a single Sn adatom on α-cristobalite SiO2(101) with 4.9 single silanols per nm² (unreacted with the surface) was studied in PBEsol (remark: the same calculation in r2SCAN+rVV10 missed its lab check; the program warned about an electronic state), where its −E_ads, relative to the free atom (positive for stable adsorption) equals 0.72 eV.